Formula; Space group; Case; measured; Theory; Result
ZnTa2O6; #44; -; ZnTa2O6 (Pbcn): band gap = 4.36 eV; DD-RSH-CAM; calculated smallest direct gap 5.584 eV
Ba2SeH2; I4/mmm; -; -; HSE06; calculated smallest direct gap 2.978 eV
SnS2; #166; -0.8% biaxial strain in the (0001) plane; unstrained SnS2 (CdI2 type (C6), P-3m1): smallest direct gap = 2.88 eV (direct transition, optical absorption); rev-vdW-DF2; calculated smallest direct gap 1.287 eV
Ag2HgGeSe3Te; #8; at 3 GPa; -; HSE12; calculated smallest direct gap 0.828 eV
Li3Cl2At; #44; -; -; HISS; "calculated smallest direct gap 4.587 eV; shear modulus (Hill average) 7.71 GPa; Young's modulus (Hill average) 20.61 GPa; Poisson's ratio (Hill average) 0.337; longitudinal speed of sound in a polycrystal 3.049 km/s; transverse speed of sound in a polycrystal 1.511 km/s"
SrB2PtO6; #148; -; -; HSE06; calculated smallest direct gap 4.228 eV
Ag2TlPO4; #121; on the lattice of Na2TlPO4; -; HSEsol; calculated smallest direct gap 3.321 eV
Al6P3AsSb2; #156; -0.5% uniaxial strain along [0001]; -; LC-ωPBE; calculated smallest direct gap 5.356 eV